Computed values

WC predicts that hexagonal Laves phase TiFe2 (+3% strain applied along the [11-20] axis) has a calculated electronic band gap of 0.0 eV.